Calculated properties

Task: estimate the DFT (r2SCAN) result for neutral Ba_i in Ba2Mg4GaSn3 (P-4m2) (cell size N_atoms = 30).
Answer: largest displacement magnitude among host-lattice atoms 3.070 Å

Task: estimate the DFT-PBEsol result for Si_Bi (4-fold site) in Ba2Pd4SbBi3 (C222) (1/9 substitution).
Answer: substitution energy E_sub -0.25 eV

Q: What does hybrid DFT (HSE06) give for AlGa7Ge4O20 (P2)?
A: The calculated bandgap is 4.53 eV.

Q: What does DFT-PBEsol give for Pb_Li (4-fold site) in Li8IrO6 (R-3) (6.25% Pb substitution)?
A: The density of states within about 0.4 eV of the Fermi energy is 0.312 states/eV per atom, the spin polarization around the Fermi energy is -22.76 %, the net magnetic moment of the simulation cell (spin only) is 0.991 Bohr magnetons and the largest local magnetic moment (spin contribution) is 0.460 Bohr magnetons.

Q: What does vdW-DF give for Ag4Al (C2/m)?
A: The density of states within about 0.4 eV of the Fermi energy is 0.271 states/eV per atom.

Q: What does HISS give for the (001) surface of YZr4N4 (I4/m) (9.1 Å film)?
A: The calculated bandgap is 0.00 eV.

Q: What does LDA+U give for neutral V_O (4-fold site) in NaUO4 (R-3m) (cell size N_atoms = 24)?
A: The net magnetic moment of the simulation cell (spin only) is 2.159 Bohr magnetons and the largest local magnetic moment (spin contribution) is 0.255 Bohr magnetons.

Task: estimate the DFT (r2SCAN) result for Y2Fe3RuAs2P2 (C2).
Answer: crystallographic density D_x 7.221 g/cm3, average nearest-neighbor distance 2.378 Å, cell parameter a 5.551 Å, cell parameter along the b axis 9.831 Å, c lattice constant 5.547 Å and conventional unit cell angle β 90.01 °

Task: estimate the HISS result for Pb8Se5S (C2/m) (remark: doubtful: it includes the strain energy of another functional's geometry).
Answer: mixing enthalpy with respect to R-3m Pb4S3 and R-3m Pb4Se3 0.113 meV atom⁻¹

Task: estimate the DFT (r2SCAN) result for Sc substituting for Sn in stannite Cu2CdSnSe4 (I-42m) (1 in 4).
Answer: substitution energy E_sub -2.74 eV

Task: estimate the DFT-PBEsol result for a neutral B interstitial in SrCu (Pnma) (32-atom cell).
Answer: density of states within about 0.4 eV of the Fermi energy 0.571 states/eV per atom

Task: estimate the rVV10 result for neutral S_Mo (next to 4 S and 2 Se) in Nb2Mo3S7Se3 (Cm) (vs. pure elements, 45 atoms/cell).
Answer: E_f 4.56 eV